Calculated properties

## T-phase (P4mm) PbZr0.5Ti0.5O3 (001) layer between two grounded Au (001) contacts, 17 cation planes thick, ending in PbO, ordered alloy, fcc Au strained to fit the film, abrupt single-domain model, planes counted from the interface that the polarization points away from
r2SCAN+rVV10 results
remark: not checked against measurements
DOS at the Fermi level in cation layer 13: 3.4e-05 per eV per cation
DOS at the Fermi level in cation layer 14: 0.00057 per eV per cation
DOS at the Fermi level in cation layer 15: 0.0023 per eV per cation
DOS at the Fermi level in cation layer 16: 0.014 per eV per cation
DOS at the Fermi level in cation layer 17: 0.074 per eV per cation

## single cobalt adatom on Cu(100) whose surface layer is a quarter Ir
transition-state theory on RPBE with r2SCAN+rVV10's prefactor results
remark: not checked against measurements; the adatom is partly embedded, or the surface buckles under it; probably depends on the cell's size; the added element's arrangement is assumed; the prefactor is assumed, and may be tenfold off
atomic exchange rate per path, adatom with surface atom, at 25 °C: 8.4e+06 s⁻¹
atomic exchange rate per path, adatom with surface atom, at 100 °C: 1.2e+08 s⁻¹
atomic exchange rate per path, adatom with surface atom, at 250 °C: 2.4e+09 s⁻¹
atomic exchange rate per path, adatom with surface atom, at 400 °C: 1.3e+10 s⁻¹

## nickel monoaluminide (Pm-3m), random distribution of Nb on the Al sublattice, 24% Al-site defects, equivalent to 11.8 in every 100 lattice sites, spins initialized ferromagnetically
PBEsol results
Fermi-level DOS per atom: 0.60 states/(eV atom)

## indium zinc oxide (amorphous, 2 In per 1 Zn), O atom (neighbours In at 2.08 Å (which has 5 O), In at 2.12 Å (6 O), In at 2.18 Å (6 O)), defect-free, melt-quenched sample 8, broadened by 1 eV, energy scale aligned to the experimental peak of ZnO
r2SCAN with half a core hole results
remark: not checked against measurements; a learned potential made the glass
O K-edge XAS peak cross-section (1st of 3 peaks): 0.96 Mb
peak absorption cross section at the oxygen K edge (2nd peak out of 3): 0.82 Mb
O K-edge XANES intensity at the top of peak 3 of 3 (as a cross section): 0.84 Mb